We ran r2SCAN meta-GGA on a (001) slab of monoclinic V₅Se₄ in C2/m and found that its r2SCAN-calculated energy of nondissociative adsorption of H₂O is -0.87 eV.
We ran r2SCAN meta-GGA on tetragonal Na₂Ti₂Sb₂O in I4/mmm and found that its magnetization M is 0.0 Bohr magnetons per atom.
When monoclinic AgCuSnTe₃ in P2₁/m (element: Sn) is calculated with r2SCAN+rVV10, calibrated, the isomer shift δ(¹¹⁹Sn) is 2.92 mm/s.
When monoclinic Na₂Th₃Te₆ in C2/m is calculated with r2SCAN+rVV10, the magnetization M is 0.0 Bohr magnetons per atom.
We ran r2SCAN+rVV10 on a (001) slab of monoclinic SiAs₄Se₈ in C2 (against: water) and found that its semilocal ionization energy is 5.50 eV and its electron affinity E_ea calculated with a semilocal XC functional is 4.31 eV.
When cubic double perovskite barium magnesium tungstate is calculated with an optimally tuned hybrid (PBE-based), the SR exact-exchange weight from optimal tuning is 22.2 % and the spread of the Wannier function used for tuning is 1.54 Å².
We ran r2SCAN+rVV10 on orthorhombic Tl₂HgTe₂ in Pbam and found that its average volume per atom is 34 A^3/atom.
We ran evGW0 from r2SCAN on orthorhombic LiSi₂N₃ in Cmc2₁ and found that its evGW0 direct band gap is 8.09 eV.
We ran r2SCAN meta-GGA on cementite (Fe3C) in Pnma and found that its ΔE_f is 0.2 eV/atom. In the lab, Fe3C (Pnma) shows a formation enthalpy of 5 kcal/mol (298 K).
When a (111) slab of tetragonal Ta₄VGe₃ in I4/mcm is calculated with r2SCAN meta-GGA, the surface energy is 2.2 J/m2.
When orthorhombic zirconium(IV) oxide (ZrO₂) in Pbcn is calculated with HSE06 hybrid DFT, the theoretical band gap is 6.0 eV. In the lab, ZrO2 (phase not stated) shows a band gap of 5.8 eV.
When Zr3Al4C6 in R-3m is calculated with HSE06 hybrid DFT, the theoretical band gap is 0.0 eV.